| compound | space group | functional | density [g/cm^3] | ΔE vs. competing phases [meV per atom] | cohesion energy [eV per atom] |
|---|---|---|---|---|---|
| beryllium tungsten nitride (Be3WN4) | P63mc, #186 | r2SCAN+rVV10 | 6.25 | -4 | 5.92 |